Calculated properties

crystal; symmetry; system; theory; result
GdInPd (10-10); #189; 6.6 Å thick layer; BEEF-vdW; "DOS within ~0.2 eV of EF 1.825 states/eV per atom; spin polarization near the Fermi level -43.99 %; max. atomic spin moment ms 6.792 μB"
Ag2HgSe3SiTe; #8; S at the Se position (site 2 of 2), 1 in every 12 substituted; optPBE-vdW; theoretical gap between the highest occupied and lowest unoccupied levels 0.041 eV
ordered In0.625Ga0.375P; #8; neutral vacancy on the In sublattice (site 3 of 5), simulation box of 32 atoms; HSE06; "theoretical maximum gap around the Fermi energy 1.293 eV; theoretical gap between the highest occupied and lowest unoccupied levels 0.000 eV"
GeLa2S5 (100); #55; 7.7 Å thick layer; HSE12; E_vac − E_VBM 6.9 eV
Ca5GaZn4 (101); #123; 10.6 Å thick layer; LDA; work function 3.0 eV
SnGeSi6; Pmm2; P substituting for Ge, 1 in 4; r2SCAN; "cell parameter a 3.945 Å; cell parameter along the b axis 3.984 Å; lattice parameter c 11.10 Å; average nearest-neighbor distance at the 4-coordinate dopant site 2.359 Å; relative change in volume per atom -1.071 %"
triiron aluminide; #225; Ga at the Fe position (next to 8 Fe), 8.33% Ga substitution; PBEsol; "DOS within ~0.4 eV of EF 1.103 states/eV per atom; spin polarization near the Fermi level -29.20 %; total spin magnetic moment of the cell 19.6 μB; max. atomic spin moment ms 2.477 μB"
TiAlN2; R-3m; (11-20) surface, 7.2 Å film; PBEsol; DOS within ~0.2 eV of EF 0.397 states/eV per atom